Computed values

compound  space group  system  method  change in net spin moment caused by a single vacancy [Bohr magnetons]
CdZnMn2Te4  I-42m  neutral Te vacancy  r2SCAN+rVV10  0.00